Relaxed structures from a DFT study of interstitial Ge near the interface of HfO2/SiO2 on Si0.75Ge0.25(001) strained to Si

They can include metastable forms and reference structures, such as a clean host or a free molecule. Learned potentials proposed many of the starting structures, and made any amorphous part.

A periodic cell (Ge23H4Hf33O130Si100, charge +2), relaxed in HSE06:
290
Lattice="10.8885 0 0 0 10.8885 0 1.0626 -0.3853 38.1647" pbc="T T T"
O 2.831 2.756 0.088
O 8.291 8.146 0.124
Si 4.032 3.848 0.237
Si 9.43 9.302 0.21
Si 1.576 1.752 0.342
Si 7.211 6.974 0.41
Si 1.913 7.053 0.435
Si 4.09 9.448 0.424
Si 7.479 1.804 0.502
Si 9.122 3.562 0.503
Si 0.171 8.177 1.549
Ge 2.776 0.089 1.609
Si 5.66 2.776 1.624
Si 8.486 0.061 1.658
Si 3.054 5.481 1.685
Ge 5.601 8.154 1.685
Ge 10.933 2.748 1.779
Ge 8.292 5.382 1.751
Si 4.297 1.382 2.973
Ge 1.53 4.187 3.033
Si 9.785 6.772 2.998
Si 1.509 9.507 3.017
Ge 7.022 9.615 3.008
Si 9.754 1.284 3.193
Si 6.9 4.087 3.151
Si 4.318 6.794 3.151
Si 5.603 0.037 4.4
Ge 2.923 2.728 4.388
Si 8.334 2.709 4.437
Si 2.902 8.189 4.406
Ge 8.393 8.153 4.38
Si 0.19 5.501 4.462
Si 5.641 5.458 4.539
Si 0.238 10.84 4.497
Si 1.576 1.359 5.825
Si 6.968 1.367 5.768
Si 4.246 4.101 5.809
Si 9.717 4.089 5.794
Si 1.552 6.847 5.78
Si 7.026 6.823 5.845
Si 4.275 9.548 5.791
Si 9.731 9.513 5.801
Si 2.955 0.039 7.183
Ge 8.345 0.003 7.151
Ge 5.603 2.713 7.16
Si 11.084 2.729 7.17
Ge 2.895 5.478 7.18
Si 8.398 5.467 7.184
Ge 11.059 8.143 7.192
Si 5.646 8.192 7.181
Si 9.727 1.369 8.537
Si 4.283 1.366 8.599
Si 1.53 4.099 8.557
Ge 6.989 4.116 8.553
Si 4.308 6.818 8.557
Si 9.711 6.792 8.611
Si 6.998 9.533 8.571
Ge 1.562 9.564 8.558
Si 5.682 0.025 9.938
Si 11.025 0 9.916
Si 2.939 2.792 9.904
Si 5.622 5.467 9.949
Si 8.351 8.182 9.946
Ge 8.349 2.696 9.958
Si 11.086 5.442 9.954
Ge 2.956 8.172 9.966
Si 1.544 1.393 11.128
Si 9.694 4.112 11.287
Si 1.551 6.802 11.329
Si 6.974 6.829 11.285
Si 4.369 9.559 11.292
Si 6.991 1.337 11.4
Si 4.299 4.111 11.357
Si 9.685 9.541 11.353
Ge 2.952 0.107 12.502
Ge 11.047 2.653 12.54
Si 2.973 5.534 12.698
Ge 8.325 5.478 12.686
Ge 5.678 8.188 12.749
Si 11.086 8.178 12.676
Si 8.327 -0.03 12.796
Si 5.65 2.728 12.756
Ge 1.556 4.071 13.87
Si 1.639 9.591 13.863
Si 4.28 1.326 14.07
Si 9.761 1.312 14.058
Si 6.976 4.102 14.143
Si 9.733 6.85 14.07
Si 4.232 6.906 14.181
Ge 7.028 9.519 14.347
Si 2.632 2.498 15.216
Si 10.907 5.208 15.214
Si 0.542 0.172 15.285
Si 8.7 2.968 15.298
Si 3.253 8.764 15.335
Si 5.84 5.752 15.438
Si 5.045 10.411 15.388
Si 8.246 7.829 15.623
O 1.56 1.373 15.715
O 9.803 4.1 15.767
O 7.059 6.746 15.87
H 0.781 5.812 16.324
O 8.157 2.201 16.633
O 3.057 3.303 16.556
O 11.19 10.239 16.687
H 5.282 -0.048 16.795
O 2.471 8.64 16.802
O 5.128 5.387 16.856
O 8.893 8.067 17.117
Si 1.275 9.355 17.655
Si 7.86 2.709 18.136
Si 2.588 3.381 18.098
O 6.467 3.527 18.062
O 1.067 3.977 18.215
O 10.039 5.909 18.15
Si 5.311 4.635 18.262
Si 9.792 7.495 18.347
O 11.22 8.249 18.361
O 9.221 3.47 18.623
O 2.671 1.902 18.716
O 3.822 4.212 18.772
Si 10.501 4.484 18.78
O 1.964 10.257 18.81
O 7.486 1.479 19.089
O 5.94 5.561 19.437
Si 2.058 0.751 19.641
O 9.026 7.734 19.787
O 11.443 1.256 20.019
O 6.672 10.064 20.112
Si 7.537 0.536 20.379
O 10.715 4.712 20.357
O 9.124 0.237 20.609
Si 6.37 5.173 20.946
O 2.919 0.577 20.995
Si 10.393 1.017 21.19
O 7.814 4.534 21.25
Si 9.197 7.973 21.379
Hf 5.998 8.778 21.417
O 5.272 4.145 21.585
O 6.354 6.64 21.66
O 7.062 1.211 21.762
O 3.248 5.756 21.829
O 10.343 8.941 21.789
O 10.033 2.398 22.042
Hf 9.709 4.452 21.956
O 4.162 8.225 22.078
O 9.323 6.562 22.232
O 7.837 8.531 22.183
O 2.836 3.15 22.318
Si 3.883 4.361 22.34
O 1.56 7.706 22.306
O 11.068 0.278 22.472
Si 3.015 7.181 22.532
O 5.43 10.239 22.708
Hf 3.118 1.035 22.892
O 11.271 4.799 23.296
Hf 0.705 9.237 23.275
O 2.604 9.965 23.436
Hf 7.565 6.609 23.459
Hf 6.572 0.843 23.639
O 4.877 1.919 23.708
O 1.587 1.821 23.879
O 3.842 4.58 24.003
O 6.461 4.986 23.993
Hf 10.437 1.544 24.072
O 8.848 4.852 24.102
O 8.403 1.974 24.151
O 3.339 7.191 24.209
O 5.877 7.581 24.215
Hf 1.84 3.829 24.312
Hf 4.454 9.175 24.254
O 11.459 7.831 24.814
Hf 10.423 6.031 24.854
O 8.719 7.427 24.92
O 10.647 10.619 24.882
O 6.221 10.147 25.023
Hf 5.034 5.903 25.144
O 3.71 0.331 25.237
Hf 7.506 3.596 25.162
O 10.996 3.059 25.404
O 1.366 5.48 25.603
O 6.565 1.667 25.667
Hf 4.526 2.187 25.83
O 2.704 3.012 26.05
O 5.586 3.999 26.114
Hf 2.15 7.314 26.148
O 3.705 8.767 26.169
O 6.691 6.268 26.494
O 3.747 6.014 26.674
O 9.78 5.99 26.745
O 8.625 9.758 26.658
Hf 6.856 -0.231 26.857
Hf 8.308 7.566 26.903
Hf 10.541 10.428 26.922
O 1.459 0.775 27.031
O 1.281 9.119 27.027
Hf 3.03 10.472 27.04
O 7.982 3.741 27.071
O 9.933 1.45 27.201
Hf 0.932 2.715 27.277
O 4.681 0.924 27.51
O 6.509 8.837 27.685
Hf 6.505 4.911 28.04
O 1.923 6.889 28.222
O 9.976 7.916 28.172
O 7.251 1.127 28.331
O 10.385 3.899 28.357
Hf 8.869 2.488 28.521
O 2.223 3.791 28.489
Hf 3.372 5.474 28.637
O 4.888 3.699 28.662
O 8.025 6.153 28.701
Hf 9.956 5.85 28.871
O 5.206 6.412 29
O 2.77 9.699 29.022
O 10.62 10.313 29.03
Hf 0.826 8.498 29.115
Hf 5.587 1.884 29.326
Hf 5.788 8.343 29.479
O 0.923 1.848 29.56
O 7.282 3.435 29.56
O 5.38 10.449 29.814
O 3.724 1.492 30.059
Hf 2.357 2.96 30.338
O 11.049 6.929 30.28
O 9.255 1.844 30.425
O 7.38 8.231 30.506
O 2.881 5.135 30.558
Hf 3.577 10.376 30.649
Hf 10.878 0.462 30.733
O 9.532 4.611 30.919
O 4.392 8.427 31.021
O 0.924 9.327 31.046
O 5.849 2.468 31.402
Hf 7.923 3.198 31.53
O 1.971 0.774 31.78
O 1.069 3.66 31.825
Si 10.576 4.458 32.122
Si 7.71 8.412 32.067
O 3.513 3.375 32.224
O 7.073 4.895 32.229
Hf 11.138 7.838 32.266
O 9.865 0.05 32.439
O 9.158 7.847 32.369
O 2.409 7.191 32.503
O 7.437 9.937 32.492
Hf 2.492 5.147 32.582
Si 4.833 2.578 32.669
O 7.815 1.69 32.801
O 11.244 5.782 32.759
O 6.495 7.567 32.867
Hf 4.129 7.939 32.925
O 3.28 9.795 32.912
Si 8.4 0.228 33.086
O 4.258 1.108 33.07
Si 2.77 0.431 33.166
O 9.787 3.552 33.245
O 4.748 5.941 33.178
Si 6.403 5.914 33.23
O 5.421 3.297 34.016
O 11.24 8.628 34.113
O 1.933 0.724 34.48
O 2.381 5.175 34.597
O 8.245 0.046 34.713
O 7.209 5.845 34.651
Si 9.987 3.392 34.893
O 11.509 2.837 35.242
O 3.54 7.508 35.163
O 8.788 2.482 35.438
O 9.652 4.879 35.436
O 9.269 7.437 35.414
O 3.469 2.513 35.497
Si 5.093 2.767 35.535
Si 10.741 8.135 35.544
Si 1.949 1.904 35.596
Si 8.512 6.025 35.621
Si 2.34 6.39 35.6
Si 7.799 1.22 35.724
O 6.186 1.559 35.696
O 11.814 6.98 36.009
Ge 4.873 6.951 36.423
O 5.394 3.796 36.782
O 10.792 9.216 36.778
O 1.862 1.212 37.056
O 3.026 5.938 37.052
O 7.869 5.968 37.113
O 8.107 0.75 37.229
H 10.686 3.608 37.35
H 5.732 9.499 37.275
O 4.032 7.892 37.986

A periodic cell (Ge23H4Hf33O130Si100, charge +1, net moment 1 μB), relaxed in HSE06:
290
Lattice="10.8885 0 0 0 10.8885 0 1.0626 -0.3853 38.1647" pbc="T T T"
O 2.805 2.781 0.132
Si 4.025 3.858 0.228
O 8.273 8.181 0.177
Si 9.452 9.299 0.19
Si 1.569 1.748 0.334
Si 2.12 7.125 0.251
Si 4.105 9.476 0.306
Si 7.152 7.037 0.384
Si 7.394 1.714 0.516
Si 9.018 3.457 0.528
Ge 10.569 5.759 0.661
Si 0.263 8.204 1.466
Ge 2.803 0.076 1.574
Si 5.624 2.757 1.638
Si 3.074 5.522 1.636
Si 8.497 0.033 1.659
Ge 8.177 5.391 1.732
Ge 5.559 8.205 1.657
Ge 10.921 2.743 1.781
Si 4.274 1.365 2.988
Ge 1.559 4.207 2.992
Si 9.837 6.774 2.997
Si 1.539 9.507 3.014
Ge 7.009 9.608 2.993
Si 4.341 6.79 3.127
Si 9.754 1.264 3.195
Si 6.901 4.021 3.187
Si 5.608 0.029 4.399
Ge 2.919 2.726 4.386
Si 2.923 8.17 4.397
Ge 8.38 8.153 4.358
Si 8.361 2.678 4.463
Si 0.218 5.477 4.463
Si 5.65 5.452 4.53
Si 0.254 10.823 4.489
Si 1.585 1.345 5.823
Si 6.971 1.346 5.777
Si 4.258 4.087 5.803
Si 9.741 4.074 5.802
Si 1.572 6.834 5.779
Si 7.047 6.796 5.839
Si 4.288 9.53 5.788
Si 9.749 9.49 5.786
Ge 8.356 -0.025 7.145
Si 2.966 0.022 7.179
Si 0.211 2.707 7.176
Ge 5.611 2.702 7.162
Si 8.417 5.449 7.187
Ge 2.912 5.463 7.18
Ge 11.073 8.124 7.189
Si 5.663 8.174 7.173
Si 9.738 1.344 8.534
Si 4.292 1.351 8.597
Si 1.546 4.081 8.558
Ge 7.003 4.099 8.555
Si 4.326 6.801 8.555
Si 9.725 6.777 8.613
Ge 1.573 9.548 8.555
Si 7.011 9.511 8.571
Si 5.693 0.008 9.935
Si 11.037 -0.019 9.917
Si 2.95 2.774 9.908
Si 8.363 8.163 9.949
Ge 8.361 2.674 9.957
Si 5.635 5.45 9.952
Si 11.099 5.424 9.954
Ge 2.969 8.156 9.962
Si 1.553 1.376 11.132
Si 9.705 4.092 11.287
Si 1.565 6.784 11.328
Si 6.986 6.811 11.289
Si 4.379 9.544 11.291
Si 7 1.319 11.401
Si 4.311 4.094 11.36
Si 9.697 9.523 11.355
Ge 2.962 0.09 12.506
Ge 11.056 2.636 12.545
Si 2.983 5.518 12.701
Ge 8.335 5.456 12.69
Ge 5.686 8.172 12.75
Si 11.098 8.159 12.676
Si 8.337 -0.047 12.797
Si 5.66 2.711 12.76
Ge 1.566 4.056 13.874
Si 1.648 9.574 13.865
Si 4.288 1.312 14.075
Si 9.766 1.295 14.062
Si 9.743 6.831 14.071
Si 6.982 4.084 14.151
Si 4.24 6.894 14.184
Ge 7.037 9.502 14.348
Si 2.639 2.484 15.224
Si 10.915 5.191 15.22
Si 0.547 0.154 15.287
Si 8.705 2.947 15.309
Si 3.259 8.751 15.344
Si 5.843 5.739 15.444
Si 5.055 10.396 15.391
Si 8.256 7.812 15.624
O 1.566 1.356 15.709
O 9.81 4.081 15.763
O 7.069 6.729 15.864
H 0.79 5.796 16.328
O 8.166 2.18 16.643
O 3.053 3.287 16.566
O 11.196 10.225 16.688
H 5.296 -0.063 16.798
O 2.478 8.635 16.809
O 5.122 5.388 16.857
O 8.904 8.055 17.112
Si 1.281 9.348 17.668
O 6.471 3.53 18.031
Si 7.858 2.703 18.144
Si 2.586 3.368 18.112
O 10.043 5.899 18.147
O 1.067 3.969 18.221
Si 5.314 4.631 18.265
Si 9.795 7.484 18.354
O 11.225 8.236 18.359
O 9.222 3.463 18.619
O 2.668 1.89 18.727
O 3.825 4.202 18.771
Si 10.501 4.477 18.796
O 1.966 10.254 18.815
O 7.46 1.487 19.101
O 5.946 5.553 19.434
Si 2.058 0.743 19.666
O 9.02 7.731 19.779
O 11.441 1.247 20.029
O 6.66 10.064 20.114
Si 7.525 0.534 20.391
O 10.71 4.709 20.366
O 9.117 0.244 20.589
O 2.919 0.567 21.012
Si 6.373 5.176 20.953
Si 10.381 1.016 21.198
O 7.813 4.524 21.235
Si 9.192 7.975 21.376
Hf 5.99 8.787 21.439
O 5.267 4.153 21.582
O 6.365 6.649 21.65
O 7.062 1.201 21.777
O 3.24 5.754 21.819
O 10.35 8.936 21.761
O 10.024 2.4 22.04
Hf 9.701 4.45 21.976
O 4.148 8.222 22.037
O 9.311 6.563 22.221
O 7.843 8.545 22.184
O 2.841 3.143 22.318
Si 3.877 4.363 22.342
O 1.552 7.701 22.298
O 11.038 0.27 22.48
Si 3.01 7.183 22.521
O 5.41 10.249 22.72
Hf 3.126 1.031 22.921
O 11.267 4.798 23.296
Hf 0.694 9.23 23.275
O 2.589 9.955 23.431
Hf 7.566 6.624 23.471
Hf 6.57 0.842 23.665
O 4.882 1.93 23.716
O 1.576 1.816 23.869
O 3.833 4.592 23.998
O 6.46 5 23.977
Hf 10.428 1.539 24.091
O 8.397 1.979 24.148
O 8.845 4.857 24.094
O 3.34 7.202 24.194
O 5.872 7.598 24.196
Hf 1.834 3.826 24.321
Hf 4.438 9.184 24.268
O 11.453 7.824 24.807
Hf 10.417 6.027 24.871
O 8.718 7.432 24.927
O 10.633 10.609 24.88
O 6.21 10.149 25.037
Hf 5.031 5.911 25.138
O 3.702 0.331 25.214
Hf 7.491 3.601 25.162
O 10.994 3.059 25.404
O 1.365 5.479 25.602
O 6.564 1.671 25.672
Hf 4.527 2.187 25.847
O 2.703 3.004 26.04
O 5.577 4.003 26.087
Hf 2.146 7.311 26.154
O 3.698 8.77 26.169
O 6.689 6.264 26.479
O 3.744 6.021 26.659
O 8.604 9.76 26.663
O 9.778 5.99 26.75
Hf 6.824 -0.248 26.891
Hf 8.294 7.573 26.922
Hf 10.522 10.424 26.93
O 1.449 0.77 27.009
O 1.272 9.116 27.017
Hf 3.013 10.468 27.048
O 7.976 3.745 27.061
O 9.922 1.451 27.191
Hf 0.928 2.708 27.299
O 4.679 0.902 27.495
O 6.5 8.819 27.702
Hf 6.501 4.913 28.042
O 1.926 6.89 28.213
O 9.969 7.924 28.166
O 7.25 1.133 28.326
O 10.377 3.906 28.353
Hf 8.863 2.49 28.522
O 2.231 3.777 28.471
O 4.897 3.68 28.626
Hf 3.369 5.462 28.636
O 8.02 6.161 28.695
Hf 9.952 5.853 28.882
O 5.208 6.395 28.994
O 2.763 9.707 29.012
O 10.614 10.32 29.016
Hf 0.825 8.505 29.115
Hf 5.585 1.875 29.34
O 0.911 1.861 29.517
Hf 5.769 8.329 29.524
O 7.286 3.452 29.558
O 5.393 10.477 29.789
O 3.723 1.502 30.053
Hf 2.347 2.963 30.349
O 11.052 6.934 30.265
O 9.251 1.854 30.418
O 2.88 5.103 30.526
O 7.38 8.214 30.515
Hf 10.882 0.476 30.724
Hf 3.596 10.361 30.655
O 9.536 4.624 30.925
O 4.41 8.475 31.032
O 0.906 9.351 31.028
O 5.853 2.475 31.4
Hf 7.921 3.223 31.536
O 1.941 0.842 31.754
O 1.065 3.676 31.827
Si 10.582 4.479 32.132
Si 7.715 8.409 32.078
O 3.513 3.387 32.21
O 7.074 4.906 32.237
Hf 11.16 7.852 32.27
O 9.88 0.085 32.431
O 2.4 7.207 32.402
O 9.172 7.852 32.356
O 7.46 9.951 32.464
Hf 2.515 5.182 32.593
Si 4.827 2.592 32.662
O 7.823 1.706 32.804
O 11.24 5.802 32.772
O 3.222 9.838 32.838
O 6.511 7.584 32.895
Si 8.412 0.239 33.07
Si 2.742 0.466 33.135
O 4.243 1.126 33.059
O 4.738 5.948 33.092
Hf 4.073 7.953 33.069
Si 6.384 5.936 33.23
O 9.787 3.574 33.257
O 5.42 3.305 34.009
O 11.21 8.686 34.086
O 1.917 0.77 34.457
O 2.455 5.214 34.57
O 7.201 5.841 34.647
O 8.26 0.04 34.697
Si 9.983 3.406 34.901
O 3.447 7.645 34.948
O 11.51 2.872 35.271
O 9.297 7.429 35.418
O 3.482 2.512 35.515
O 8.807 2.461 35.451
Si 5.106 2.769 35.523
O 9.622 4.871 35.477
Si 10.784 8.116 35.513
Si 1.953 1.931 35.589
Si 8.492 6.042 35.61
Si 2.49 6.48 35.557
Si 7.799 1.208 35.701
O 6.193 1.549 35.66
O 11.877 6.992 35.917
O 5.436 3.745 36.799
O 10.802 9.195 36.769
O 2.955 5.923 37.031
O 1.856 1.231 37.053
O 7.85 6.007 37.109
O 8.076 0.721 37.217
H 5.866 9.698 37.312
H 10.543 3.478 37.35
O 4.08 7.996 37.929

A periodic cell (Ge23H4Hf33O130Si100, charge +1, net moment 1 μB), relaxed in HSE06:
290
Lattice="10.8885 0 0 0 10.8885 0 1.0626 -0.3853 38.1647" pbc="T T T"
O 2.864 2.691 0.054
O 8.309 8.127 0.105
Si 9.46 9.275 0.208
Si 1.588 1.709 0.344
Si 4.018 3.803 0.321
Si 1.951 7.083 0.344
Si 4.044 9.42 0.33
Si 7.215 6.975 0.405
Si 7.501 1.785 0.509
Si 9.136 3.546 0.507
Si 0.194 8.137 1.53
Ge 2.805 0.056 1.604
Si 5.682 2.746 1.648
Si 3.039 5.496 1.647
Ge 5.573 8.157 1.625
Si 8.499 0.034 1.655
Ge 8.294 5.37 1.739
Ge 0.066 2.739 1.776
Si 4.281 1.369 2.978
Ge 1.532 4.202 3.027
Si 9.783 6.771 2.984
Si 1.504 9.495 2.999
Ge 7 9.595 2.978
Si 4.327 6.782 3.114
Si 9.763 1.272 3.183
Si 6.909 4.083 3.153
Si 5.6 0.022 4.389
Ge 2.915 2.731 4.382
Si 8.34 2.695 4.43
Ge 8.38 8.146 4.361
Si 2.902 8.172 4.379
Si 0.173 5.492 4.457
Si 5.635 5.456 4.527
Si 0.242 10.823 4.487
Si 1.573 1.35 5.815
Si 6.966 1.353 5.756
Si 4.245 4.094 5.801
Si 9.713 4.077 5.794
Si 1.551 6.836 5.763
Si 7.024 6.815 5.835
Si 4.27 9.529 5.776
Si 9.724 9.503 5.785
Ge 8.343 -0.009 7.142
Ge 5.601 2.701 7.148
Si 2.953 0.026 7.17
Si 11.083 2.717 7.165
Ge 2.89 5.469 7.171
Si 8.392 5.457 7.178
Ge 11.056 8.133 7.176
Si 5.642 8.181 7.171
Si 9.724 1.357 8.529
Ge 6.984 4.105 8.546
Si 4.303 6.808 8.549
Ge 1.556 9.553 8.546
Si 4.28 1.354 8.588
Si 1.528 4.088 8.551
Si 9.71 6.782 8.601
Si 6.995 9.521 8.563
Si 5.679 0.014 9.931
Si 11.022 -0.012 9.909
Si 2.936 2.779 9.897
Si 11.083 5.432 9.948
Si 5.616 5.455 9.943
Si 8.348 8.17 9.938
Ge 8.345 2.685 9.951
Ge 2.95 8.163 9.957
Si 1.54 1.382 11.123
Si 9.69 4.101 11.281
Si 1.548 6.791 11.323
Si 6.971 6.817 11.278
Si 4.364 9.549 11.286
Si 9.682 9.529 11.346
Si 6.987 1.326 11.395
Si 4.295 4.099 11.352
Ge 2.947 0.096 12.498
Ge 11.044 2.642 12.536
Si 2.968 5.523 12.694
Ge 8.32 5.465 12.682
Ge 5.673 8.176 12.743
Si 11.082 8.166 12.671
Si 8.324 -0.041 12.79
Si 5.646 2.717 12.753
Ge 1.553 4.059 13.868
Si 1.635 9.579 13.86
Si 4.276 1.316 14.066
Si 9.756 1.3 14.055
Si 6.971 4.089 14.143
Si 9.729 6.838 14.065
Si 4.228 6.896 14.178
Ge 7.025 9.506 14.342
Si 2.628 2.488 15.217
Si 10.901 5.196 15.211
Si 0.537 0.161 15.282
Si 8.695 2.953 15.3
Si 3.249 8.755 15.334
Si 5.835 5.742 15.438
Si 5.042 10.4 15.383
Si 8.244 7.817 15.62
O 1.555 1.362 15.712
O 9.797 4.088 15.764
O 7.056 6.735 15.867
H 0.774 5.799 16.323
O 8.157 2.187 16.638
O 3.05 3.288 16.561
O 11.187 10.232 16.687
H 5.28 -0.06 16.791
O 2.469 8.637 16.803
O 5.122 5.383 16.857
O 8.892 8.055 17.113
Si 1.273 9.351 17.658
Si 7.857 2.702 18.14
Si 2.584 3.369 18.104
O 6.466 3.524 18.051
O 1.065 3.969 18.219
O 10.039 5.901 18.153
Si 5.31 4.629 18.263
Si 9.789 7.487 18.349
O 11.217 8.241 18.358
O 9.22 3.462 18.621
O 2.666 1.893 18.726
O 3.821 4.202 18.771
Si 10.499 4.476 18.789
O 1.96 10.252 18.812
O 7.473 1.48 19.099
O 5.94 5.553 19.437
Si 2.055 0.742 19.657
O 9.02 7.731 19.784
O 11.441 1.246 20.03
O 6.664 10.061 20.118
Si 7.529 0.532 20.39
O 10.711 4.703 20.363
O 9.119 0.236 20.604
O 2.918 0.566 21.006
Si 6.374 5.171 20.95
Si 10.386 1.011 21.201
O 7.815 4.522 21.24
Si 9.195 7.969 21.378
Hf 5.995 8.778 21.434
O 5.271 4.145 21.585
O 6.364 6.641 21.656
O 7.061 1.2 21.776
O 3.244 5.75 21.825
O 10.35 8.931 21.776
O 10.029 2.394 22.047
Hf 9.706 4.445 21.97
O 4.155 8.218 22.055
O 9.315 6.556 22.225
O 7.843 8.536 22.188
O 2.843 3.14 22.319
Si 3.882 4.357 22.343
O 1.557 7.697 22.305
O 11.049 0.266 22.481
Si 3.014 7.176 22.529
O 5.42 10.239 22.721
Hf 3.126 1.026 22.91
O 11.271 4.792 23.298
Hf 0.7 9.226 23.28
O 2.597 9.953 23.435
Hf 7.569 6.613 23.471
Hf 6.574 0.834 23.661
O 4.882 1.917 23.717
O 1.584 1.81 23.873
O 3.839 4.582 24.001
O 6.463 4.989 23.983
Hf 10.434 1.533 24.09
O 8.849 4.849 24.099
O 8.402 1.969 24.152
O 3.343 7.192 24.202
O 5.876 7.585 24.206
Hf 1.839 3.82 24.319
Hf 4.446 9.175 24.268
O 11.459 7.819 24.814
Hf 10.423 6.022 24.868
O 8.723 7.424 24.928
O 10.643 10.605 24.886
O 6.218 10.139 25.038
Hf 5.036 5.901 25.142
O 3.71 0.319 25.228
Hf 7.498 3.592 25.163
O 11 3.052 25.407
O 1.37 5.472 25.604
O 6.567 1.662 25.672
Hf 4.531 2.177 25.845
O 2.708 2.999 26.044
O 5.584 3.994 26.095
Hf 2.151 7.303 26.158
O 3.705 8.759 26.173
O 6.696 6.256 26.485
O 3.75 6.011 26.667
O 8.615 9.753 26.665
O 9.786 5.985 26.752
Hf 6.835 -0.256 26.888
Hf 8.303 7.564 26.92
Hf 10.533 10.416 26.933
O 1.459 0.763 27.02
O 1.281 9.109 27.026
O 7.985 3.737 27.063
Hf 3.024 10.459 27.053
O 9.934 1.443 27.194
Hf 0.938 2.701 27.295
O 4.686 0.9 27.504
O 6.513 8.811 27.705
Hf 6.509 4.904 28.042
O 1.928 6.879 28.221
O 9.978 7.917 28.171
O 7.26 1.124 28.326
O 10.387 3.898 28.355
Hf 8.873 2.483 28.519
O 2.238 3.769 28.478
O 4.902 3.675 28.634
Hf 3.377 5.456 28.64
O 8.029 6.152 28.699
Hf 9.962 5.848 28.882
O 5.217 6.387 29
O 2.771 9.691 29.022
O 10.621 10.313 29.025
Hf 0.831 8.498 29.122
Hf 5.594 1.869 29.334
O 0.92 1.851 29.531
Hf 5.791 8.318 29.527
O 7.292 3.441 29.556
O 5.406 10.459 29.79
O 3.737 1.488 30.062
Hf 2.36 2.949 30.349
O 11.059 6.928 30.275
O 9.257 1.848 30.42
O 2.894 5.093 30.536
O 7.403 8.212 30.524
Hf 10.889 0.469 30.733
Hf 3.613 10.347 30.656
O 9.546 4.618 30.921
O 4.432 8.457 31.04
O 0.91 9.345 31.04
O 5.858 2.473 31.4
Hf 7.932 3.214 31.528
O 1.956 0.828 31.763
O 1.074 3.666 31.824
Si 10.59 4.468 32.127
Si 7.736 8.417 32.084
O 3.518 3.376 32.223
O 7.088 4.906 32.22
Hf 11.176 7.845 32.279
O 2.418 7.19 32.404
O 9.192 7.865 32.376
O 9.888 0.095 32.452
O 7.47 9.955 32.473
Hf 2.511 5.166 32.59
Si 4.835 2.582 32.661
O 7.819 1.709 32.804
O 11.25 5.789 32.772
O 3.248 9.824 32.836
O 6.539 7.584 32.905
Si 8.414 0.249 33.082
Si 2.758 0.448 33.14
O 4.258 1.117 33.074
O 4.772 5.943 33.118
Hf 4.086 7.937 33.065
O 9.796 3.56 33.249
Si 6.419 5.937 33.219
O 5.426 3.29 34.019
O 11.271 8.655 34.106
O 1.937 0.726 34.468
O 2.459 5.214 34.576
O 7.274 5.819 34.624
O 8.244 0.062 34.709
Si 10.005 3.392 34.893
O 3.445 7.642 34.959
O 11.518 2.825 35.246
O 8.794 2.495 35.443
O 9.338 7.437 35.411
O 3.47 2.502 35.509
Si 5.081 2.742 35.516
O 9.698 4.876 35.453
Si 10.825 8.126 35.545
Si 1.948 1.886 35.6
Si 8.572 6.037 35.587
Si 2.481 6.478 35.561
Si 7.815 1.227 35.731
O 6.198 1.581 35.734
O 1.007 6.985 35.987
O 5.376 3.807 36.796
O 10.831 9.207 36.785
Ge 5.35 5.937 36.87
O 3.029 5.898 37.028
O 1.865 1.192 37.057
O 7.874 5.974 37.076
O 8.127 0.75 37.23
H 10.686 3.589 37.349
H 5.735 9.576 37.26
O 3.948 7.961 38.02
